compound; space group; theory; remark; result
PtY2SrO5; No. 127; r²SCAN; has imaginary modes; "lowest phonon frequency ω_min (imaginary shown as negative) -114 cm^-1; largest phonon frequency in the Brillouin zone 771 cm^-1"
BaAs2F8; C2/m; r²SCAN+rVV10; has imaginary modes; "lowest phonon frequency ω_min (imaginary shown as negative) -29 cm^-1; largest phonon frequency in the Brillouin zone 688 cm^-1; highest Γ-point LO phonon wavenumber 682 cm^-1"
orthorhombic CoLa2O4; No. 64; r²SCAN+U; has imaginary modes; "lowest phonon frequency ω_min (imaginary shown as negative) -35 cm^-1; largest phonon frequency in the Brillouin zone 686 cm^-1"
Na12Cs2S7; No. 147; r²SCAN; has imaginary modes; "lowest phonon frequency ω_min (imaginary shown as negative) -53 cm^-1; largest phonon frequency in the Brillouin zone 305 cm^-1; highest Γ-point LO phonon wavenumber 305 cm^-1"